Q: What does PBEsol give for BaLiSb (P63/mmc)?
A: The single-crystal elastic constant C33 is 44.85 GPa, the single-crystal elastic constant C44 is 27.89 GPa, the νH is 0.197, the polycrystalline longitudinal elastic wave velocity vl is 3.725 km/s, the transverse wave speed cT in a polycrystalline solid is 2.287 km/s and the Debye temperature ΘD from the average sound velocity is 239.9 K.

Q: What does PBEsol give for magnesium germanium nitride (P3m1) (-1.5% biaxial strain in the (0001) plane)?
A: The single-crystal elastic constant C33 is 301.8 GPa, the single-crystal elastic constant C44 is 50.26 GPa, the energy difference ΔE with respect to the unstrained lattice is 5.789 meV per atom, the average in-plane stress (tensile positive) is -5.060 GPa, the νH is 0.294 and the polycrystalline longitudinal elastic wave velocity vl is 7.493 km/s.

Task: estimate the PBEsol result for AlBN2 (P3m1).
Answer: single-crystal elastic constant C33 641.7 GPa, single-crystal elastic constant C44 118.6 GPa, νH 0.264, empirical Vickers hardness estimate 21.36 GPa, polycrystalline longitudinal elastic wave velocity vl 11.52 km/s and transverse wave speed cT in a polycrystalline solid 6.523 km/s

Task: estimate the PBEsol result for beryllium sulfate (I-4) (+2% biaxial strain in the (001) plane).
Answer: single-crystal elastic constant C33 82.39 GPa, single-crystal elastic constant C44 31.10 GPa, energy difference ΔE with respect to the unstrained lattice 0.961 meV per atom, average in-plane stress (tensile positive) 0.885 GPa, νH 0.102 and polycrystalline longitudinal elastic wave velocity vl 5.495 km/s

Task: estimate the PBEsol result for C2MoTaV (R3m).
Answer: single-crystal elastic constant C33 464.9 GPa, single-crystal elastic constant C44 144.2 GPa, free-carrier plasma energy averaged over all directions 5.578 eV, intraband plasma energy for polarisation parallel to the basal plane 5.274 eV, Drude ħω_p (c-axis component) 6.142 eV and direction-averaged ρλ 7.903 10⁻¹⁶ Ω m²

Task: estimate the PBEsol result for GaN2Y (P3m1).
Answer: single-crystal elastic constant C33 180.6 GPa, single-crystal elastic constant C44 29.97 GPa, νH 0.368, polycrystalline longitudinal elastic wave velocity vl 5.800 km/s, transverse wave speed cT in a polycrystalline solid 2.652 km/s and Debye temperature ΘD from the average sound velocity 364.1 K

Task: estimate the PBEsol result for Al2GaN3 (I4/mmm).
Answer: single-crystal elastic constant C33 415.6 GPa, single-crystal elastic constant C44 271.3 GPa, νH 0.190, polycrystalline longitudinal elastic wave velocity vl 9.912 km/s, transverse wave speed cT in a polycrystalline solid 6.135 km/s and Debye temperature ΘD from the average sound velocity 980.6 K

Q: What does r2SCAN give for Mg2NNi3 (R-3m)?
A: The single-crystal elastic constant C33 is 243.9 GPa, the single-crystal elastic constant C44 is 36.31 GPa, the free-carrier plasma energy averaged over all directions is 4.343 eV, the intraband plasma energy for polarisation parallel to the basal plane is 3.714 eV, the Drude ħω_p (c-axis component) is 5.386 eV and the direction-averaged ρλ is 11.64 10⁻¹⁶ Ω m².

Task: estimate the r2SCAN result for ordered TaAs0.5P0.5 (P-6m2).
Answer: single-crystal elastic constant C33 416.5 GPa, single-crystal elastic constant C44 194.6 GPa, free-carrier plasma energy averaged over all directions 2.015 eV, intraband plasma energy for polarisation parallel to the basal plane 1.734 eV, Drude ħω_p (c-axis component) 2.484 eV and direction-averaged ρλ 56.35 10⁻¹⁶ Ω m²

Task: estimate the PBEsol result for 2H-silicon carbide (P63mc) (+2% biaxial strain in the (0001) plane).
Answer: single-crystal elastic constant C33 506.6 GPa, single-crystal elastic constant C44 149.4 GPa, energy difference ΔE with respect to the unstrained lattice 14.54 meV per atom, average in-plane stress (tensile positive) 11.10 GPa, νH 0.148 and polycrystalline longitudinal elastic wave velocity vl 11.75 km/s
When unstrained SiC (6H, P63mc) is measured, the Poisson's ratio is 0.17. When unstrained SiC (phase not stated) is measured, the longitudinal speed of sound is 11400 m/s (ceramic, sintered, high density plate, ultrasound).

Q: What does PBEsol give for ordered Mg0.5Zn0.5Se (R-3m)?
A: The single-crystal elastic constant C33 is 132.8 GPa, the single-crystal elastic constant C44 is 33.22 GPa, the νH is 0.292, the polycrystalline longitudinal elastic wave velocity vl is 4.741 km/s, the transverse wave speed cT in a polycrystalline solid is 2.568 km/s and the Debye temperature ΘD from the average sound velocity is 318.1 K.

Task: estimate the PBEsol result for hexagonal vanadium diboride.
Answer: single-crystal elastic constant C33 517.7 GPa, single-crystal elastic constant C44 244.3 GPa, highest Gamma-point phonon wavenumber of the calculated cell 954.6 cm^-1, νH 0.165, polycrystalline longitudinal elastic wave velocity vl 11.10 km/s and transverse wave speed cT in a polycrystalline solid 7.026 km/s